Calculated properties

[HSE06 on r²SCAN geometries] low-density amorphous InGaZnO4 (5.24 g/cm³), O atom (bonded to 2 In and 1 Zn; 3.25 Å from the defect) at an O vacancy (charge 0; the missing O was bonded to 2 Ga and 1 Zn; nearest metals Zn at 1.5 Å, Ga at 1.5 Å, Ga at 2.6 Å, In at 3.3 Å and In at 3.8 Å) (remark: such values missed their lab check; a learned potential made the glass; includes a lasting rearrangement of the glass): oxygen-17 quadrupolar coupling C_Q = 3.77 MHz
[r²SCAN+rVV10] clean surface of Al2O3 in the amorphous phase, surface O atom (bonded to 2 Al, and to Hf of the adsorbate; 0.2 Å above the adsorbate-free surface's top heavy atom; one of 2 alike) beside reacted HfCl4 (split into Cl3Hf (on Al and O) and Cl (on Al)), surface concentration Γ = 0.90 nm⁻² (remark: one small patch, and a learned potential made the glass; other products may be lower): distance from O to its nearest bonded Al neighbour = 1.76 angstrom, O-Al bond length (max) = 1.89 angstrom, O–Hf bond length to the adsorbate = 2.12 angstrom
[ωB97M-V without VV10//ωB97X-D3(BJ)] gaseous SiH(NH2), name: amidohydridosilicon: permanent dipole moment = 1.87 D
[rev-vdW-DF2] CH2C(C)CH adsorbed on Al-terminated RuAl(100) precovered with 1.9 tmm per nm², 1.07 nm² cell, tmm: trimethylenemethane (remark: this method missed its lab check on clean surfaces): formation energy referenced to gas-phase CH4 and H2 = 5.80 eV, change in adsorption energy relative to the clean surface (positive = weaker binding) = -0.03 eV
[r²SCAN-D4//rev-vdW-DF2] sublimation 1/2 Al2(OtBu)6(s) → AlC12H27O3(g), molecular crystal, space group P-1, 1 formula unit per primitive cell, hypothetical packing copied from the In analogue, an ordered model of a disordered crystal (remark: the same calculation in rev-vdW-DF2 missed its lab check on differences between like compounds): static sublimation energy without vibrational contributions = 204.2 kJ mol⁻¹, enthalpy change on sublimation at 298 K = 199.9 kJ mol⁻¹
[transition-state theory on rev-vdW-DF2//r²SCAN+rVV10] amorphous SiO2 with 4.1 OH per nm², reaction O-[C3H9Si]* + Hf(NO3)4 → O-Hf(NO3)3* + [C3H9Si]NO3 at a full inhibitor layer of (dimethylamino)trimethylsilane (bound by SiMe3(NMe2) + H* → SiC3H9* + C2H7N; 2.8 per nm²), less one molecule per cell,, 1.45 nm² cell, gas at 10 Pa (remark: not checked against measurements; one patch of a glass that a learned potential made; the slab has a lower form; with estimated vibrations): log10 k_fwd (k_fwd in s⁻¹, adsorbed reactant) at 250 °C = -6.8
[CCSD(T)//ωB97X-D3(BJ)] the gas-phase dissociative electron attachment e⁻ + TeOF4 → TeOF3⁻ + F (remark: not checked against measurements): 0 K thermochemical limit for the reaction = -1.29 eV
[r²SCAN+rVV10] single Ne atom on a pristine freestanding 1H-WSe2 monolayer (remark: r2SCAN+rVV10 missed its lab check on the few such cases measured): energy of the penetration transition state with respect to the free gas = 7.58 eV, adsorption energy E_ads in the physisorbed state (negative when bound) = -0.053 eV, ΔE (in-pore well, vs. free gas) = 7.29 eV, activation energy for permeation from the physisorbed state = 7.63 eV, maximum energy along the penetration path relative to the in-pore well = 0.283 eV